Task: estimate the transition-state theory on r2SCAN+rVV10 (no better than guessing on published processes) result for the initial uptake of bis(ethylcyclopentadienyl)ruthenium after the inhibitor chlorotrimethylsilane (100 Pa; a full layer wherever it stays) on clean Ru(0001) vs. a-Si3N4 bearing 4.3 NH2/nm² and 4.3 NH/nm² (10 Pa precursor partial pressure) (remark: this method missed its lab check on sticking probabilities; first steps on ideal surfaces, not a film's selectivity; one patch of a glass that a learned potential made; the slab has a lower form; this approach missed its lab check on selectivity; uptake on Ru(0001) may be too high; uptake on Si3N4 is rough).
Answer: lg of the substrate-to-substrate uptake rate ratio, Ru(0001) divided by Si3N4, T = 150 °C 24.2, lg of the substrate-to-substrate uptake rate ratio, Ru(0001) divided by Si3N4, T = 250 °C 20.6 and lg of the substrate-to-substrate uptake rate ratio, Ru(0001) divided by Si3N4, T = 350 °C 18.1